Crystal & System & Theory & Remark & Result \\
\hline
free-standing (011) slab of monoclinic (P21/c) Hf0.5Zr0.5O2 with 8 cation layers & layered Hf/Zr ordering, 3 adsorbed H2O per face, 38 Å² surface cell & r2SCAN+rVV10 & not checked against measurements; sensitive to the arrangement of H & effective coordination number in cation layer 1, counted from the surface with the higher vacuum level 6.6; effective coordination number in cation layer 2, counted from the surface with the higher vacuum level 6.4; effective coordination number in cation layer 3, counted from the surface with the higher vacuum level 6.6; effective coordination number in cation layer 4, counted from the surface with the higher vacuum level 6.6; effective coordination number in cation layer 5, counted from the surface with the higher vacuum level 6.6; effective coordination number in cation layer 6, counted from the surface with the higher vacuum level 6.6 \\
a free-standing (100) film of 8 cation layers cut from tetragonal (P42/nmc) HfO2 & indexed on a 3.6 × 3.6 × 5.2 Å cell, at +3% biaxial strain, bare & r2SCAN+rVV10 & not checked against measurements; the film left that phase as it relaxed, and what it became depends on the search & effective CN in cation plane 1, numbered from the surface inward and averaged over both faces 5.4; effective CN in cation plane 2, numbered from the surface inward and averaged over both faces 6.2; effective CN in cation plane 3, numbered from the surface inward and averaged over both faces 6.0; effective CN in cation plane 4, numbered from the surface inward and averaged over both faces 6.1 \\
a free-standing (001) film of 10 cation layers cut from rutile (P42/mnm) TiO2 & in-plane lattice relaxed, with areas as cut, bare & r2SCAN+rVV10 & not checked against measurements & effective CN in cation plane 1, numbered from the surface inward and averaged over both faces 3.9; effective CN in cation plane 2, numbered from the surface inward and averaged over both faces 4.8; effective CN in cation plane 3, numbered from the surface inward and averaged over both faces 5.2; effective CN in cation plane 4, numbered from the surface inward and averaged over both faces 5.4; effective CN in cation plane 5, numbered from the surface inward and averaged over both faces 5.5 \\
Pbcn ZrO2 (101) slab in vacuum (8 cation layers) & hkl in the 5.0 × 5.6 × 5.2 Å cell setting, 2 H2O/41 Å² adsorbed on each face & r2SCAN+rVV10 & not checked against measurements; the Pbcn crystal isn't quite a minimum; it may have no barrier to the lower form; only metastable & effective CN in cation plane 1, numbered from the surface inward and averaged over both faces 5.5; effective CN in cation plane 2, numbered from the surface inward and averaged over both faces 6.2; effective CN in cation plane 3, numbered from the surface inward and averaged over both faces 5.6; effective CN in cation plane 4, numbered from the surface inward and averaged over both faces 5.6 \\